Simulation summary

monoclinic Y6BS5 [C2/m] by DFT-HSE06 (remark: doubtful: it includes the strain energy of another functional's geometry) => heat of formation -2.0 eV atom⁻¹
orthorhombic Sn3Si2 [Imma] by SOGGA => heat of formation 0.1 eV atom⁻¹
La3PSe2 [Immm] by OFR2 (remark: doubtful: it includes the strain energy of another functional's geometry) => heat of formation -2.1 eV atom⁻¹
orthorhombic Ta5Nb4 [Fmmm] by optB88-vdW (remark: doubtful: it includes the strain energy of another functional's geometry) => heat of formation 0.0 eV atom⁻¹
Ca2Ag [P-62m] by DFT-PBEsol => heat of formation -0.2 eV atom⁻¹
MoSiC2 [R3m] by DFT-PBEsol => heat of formation 0.3 eV atom⁻¹
monoclinic Ba2SrAl2As4 [C2/m] by GAM (remark: doubtful: it includes the strain energy of another functional's geometry) => heat of formation -0.4 eV atom⁻¹
Pt2STe3 [C2/m] by r²SCAN+D3(BJ)-ATM+SOC (remark: doubtful: it includes the strain energy of another functional's geometry) => heat of formation -0.4 eV atom⁻¹
YCuIn [P-62m] by mBEEF (remark: doubtful: it includes the strain energy of another functional's geometry) => heat of formation -0.6 eV atom⁻¹
orthorhombic BaMgF4 [Cmc21] by DFT-r2SCAN => heat of formation -4.0 eV atom⁻¹
Mg2NiGa3 [Cmcm] by DFT-r2SCAN => heat of formation -0.2 eV atom⁻¹
orthorhombic ZrIrGa2 [Cmcm] by PET-OMAD-S (machine-learned potential) => heat of formation -0.7 eV atom⁻¹
orthorhombic Ca3InN3 [Cmcm] by DFT-HSE06 => heat of formation -0.5 eV atom⁻¹
L21 MgNi2Sb by DFT (LDA) (remark: doubtful: it includes the strain energy of another functional's geometry) => heat of formation -0.1 eV atom⁻¹
Ba8Pt3Pd2 [C2/m] by DFT-HSE06 (remark: doubtful: it includes the strain energy of another functional's geometry) => heat of formation -0.7 eV atom⁻¹
hexagonal MoPt3 [P63/mmc] by OFR2 => heat of formation -0.3 eV atom⁻¹